## Cu1 Ni2 Y6 (P-62m, #189)
r2SCAN+rVV10 results
theoretical band gap: 0.00 eV

## In1 P1 S1 Zn1 (R3m, #160)
HSE results
formation energy: -0.59 eV per atom

## Al4 Tb1 (Imma, #74)
r²SCAN results
bulk modulus: 83 GPa

## O8 P2 W1 (C2/m, #12)
r2SCAN+rVV10 results
shear modulus: 44 GPa
Young's modulus: 107 GPa

## Mo7 O56 P16 Rh1 (P-1, #2)
r2SCAN+U results
density: 3.50 g/cm³
energy above competing phases: 7 meV/atom

## Ge1 Si1 Te3 (P-31m, #162), (10-12) face
r²SCAN results
surface energy: 0.13 J/m²

## Y2AlH2 (I4/mmm)
r²SCAN results
density: 4.13 g/cm³
energy above competing phases: 2 meV/atom
cohesive energy: 3.97 eV/atom
states at Fermi level: 0.24 per eV per atom

## Br1 F2 Nd1 (R-3m, #166)
r2SCAN+rVV10 results
shear modulus: 22 GPa
Young's modulus: 56 GPa

## Cu1 In1 S1 Te1 (I212121, #24)
a search for surface states (r2SCAN) results
remark: may differ on a face or cut of like energy; a narrow gap among heavy atoms, without spin-orbit coupling
theoretical reach of empty surface states into the gap: 0.00 eV
theoretical reach of filled surface states into the gap: 0.00 eV
theoretical part of the gap that surface states fill: 0.00 eV

## Ag1 As2 In3 Se2 (P-4m2, #115)
HSE results
formation energy: -0.44 eV per atom

## Sb2 Se1 Sn2 Te4 (P-3m1, #164)
HSE06+D3 results
formation energy: -0.24 eV per atom

## TiO2-II
a search for hops corrected in HSE06 (with a learned potential, which alone relaxed some or all structures) results
migration barrier for interstitial H in all three directions, by HSE06: 1.228 eV

## S3 Se1 Zn4 (R3m, #160), interstitial Zn
r2SCAN, against HSE06's band edges results
defect's donor level, below the conduction-band bottom: 0.71 eV
defect's deepest level, from the nearer band edge: 0.71 eV

## CuInSnS4 (I-4)
r2SCAN+rVV10 results
formation energy: -0.55 eV per atom

## Cd8SnGe7P16 (I-4)
r2SCANh results
density: 4.63 g/cm³
energy above competing phases: 4 meV/atom

## Ag1 Al2 Cu1 O4 (P-6m2, #187)
DD-r2SCANH with spin-orbit coupling results
excess of the least direct gap over the band gap by DD-r2SCANH: 1.10 eV